Simulation summary

$\mathrm{Pd_{Ni}}$ (site 2 of 2) in Ni$_2$Cu$_2$Al$_3$ (R3m, No. 160) (12.5% Pd) was studied in OFR2, where its density of states within about 0.4 eV of the Fermi level equals 0.528 states/eV per atom.
Within DFT-LDA, $\mathrm{Bi_{Mo}}$ in W$_2$TiMoS$_8$ (P3m1, No. 156) (1 in 4) is found to have a density of states within about 0.4 eV of the Fermi level of 0.248 states/eV per atom.
Within DFT-LDA, $\mathrm{Cd_{Sb}}$ in CaFe$_4$Sb$_{12}$ skutterudite (1 in 24) is found to have a density of states within about 0.4 eV of the Fermi level of 0.802 states/eV per atom.
Neutral $\mathrm{In_{i}}$ in BaInTeO$_6$ (P312, No. 149) (27-atom cell) was studied in DFT (PBEsol), where its density of states within about 0.4 eV of the Fermi level equals 0.000 states/eV per atom.
Within DFT-LDA, $\mathrm{La_{U}}$ in UAu$_2$Al$_2$ (Cmme, No. 67) (1 in 6) (remark: not the ground state) is found to have a density of states within about 0.4 eV of the Fermi level of 1.613 states/eV per atom, a spin polarisation near the Fermi level of 65.61 %, a net spin moment of the cell of 11.41 μB and a largest spin moment on one atom of 2.169 μB.
Ag substituting for Cu in CaCu2O3 (Pmmn) (1 in 16) was studied in BEEF-vdW (remark: doubtful: the cells may differ in a second way, such as a distortion that only some of them made, so their differences needn't come from the stated change), where its density of states within about 0.4 eV of the Fermi level equals 0.255 states/eV per atom.
InMn$_2$Rh$_3$ (P4/mmm, No. 123) was studied in v2-sregTM, where its density of states within about 0.4 eV of the Fermi level equals 0.648 states/eV per atom, its spin polarisation near the Fermi level equals 60.28 % and its largest spin moment on one atom equals 3.617 μB.
Within rVV10, $\mathrm{W_{V}}$ (next to 6 S) in MoVS$_3$Se (P3m1, No. 156) (1 in 6) is found to have a density of states within about 0.4 eV of the Fermi level of 0.294 states/eV per atom, a spin polarisation near the Fermi level of -12.99 % and a largest spin moment on one atom of 0.821 μB.
Within r2SCAN meta-GGA, Hf$_2$NbAl (P4/mmm, No. 123) is found to have a density of states within about 0.4 eV of the Fermi level of 0.974 states/eV per atom.
Within DFT (PBEsol), $\mathrm{P_{C}}$ (next to 2 Mo, 1 Ti and 3 Zr) in Zr$_2$TiMoC$_4$ (P$\bar{1}$, No. 2) (1 in 16) is found to have a density of states within about 0.4 eV of the Fermi level of 0.326 states/eV per atom.
Neutral $\mathrm{V_{C}}$ in Sn$_3$Ge$_4$C (P3m1, No. 156) (32-atom cell) was studied in DFT (PBEsol), where its density of states within about 0.4 eV of the Fermi level equals 0.271 states/eV per atom.
$\mathrm{N_{C}}$ in YPt$_2$B$_2$C (I4/mmm, No. 139) (11.1% N) was studied in MS0, where its density of states within about 0.4 eV of the Fermi level equals 0.277 states/eV per atom.
Within DFT (PBEsol), $\mathrm{Li_{Ag}}$ in YbAg$_2$Si$_2$ (I4/mmm, No. 139) (1 in 10) (remark: doubtful: the average over energy may be far from the value at the Fermi level itself, and can even change the other way) is found to have a density of states within about 0.4 eV of the Fermi level of 2.470 states/eV per atom.
Within DFT-LDA, Sn$_2$S$_3$ (C2/m, No. 12) is found to have a density of states within about 0.4 eV of the Fermi level of 0.350 states/eV per atom.
Within optPBE-vdW, Sr$_2$Pd (Pnma, No. 62) is found to have a density of states within about 0.4 eV of the Fermi level of 0.541 states/eV per atom.
ZrNi$_2$Si$_2$ (I4/mmm, No. 139) was studied in r2SCAN+rVV10, where its density of states within about 0.4 eV of the Fermi level equals 0.583 states/eV per atom.